Simulation summary

With r2SCAN, we obtain for CdIn2SnAs2P2 (No. 42) a volume of 27 Å³/atom.

Calculations on MgPbBr4 (P2/m) with r2SCAN+D3(BJ) yield a volume of 31 Å³/atom.

Calculations on Ni2Ga2Al (No. 164) with MACE-MPA-0 (machine-learned potential) yield a volume of 14 Å³/atom.

Calculations on Sc4RuZn (No. 123) with PBEsol yield a volume of 20 Å³/atom.